DFT results

compound; functional; remark; electron barrier [eV]; hole barrier [eV]
hexagonal yttrium disilicide (112̄0)/rhombohedral SmSI(0001) stack; r²SCAN+rVV10 with HSE06 band edges; "this method failed a lab check: a barrier's change between two metals on one substrate; 4f levels left out"; 0.41; 2.76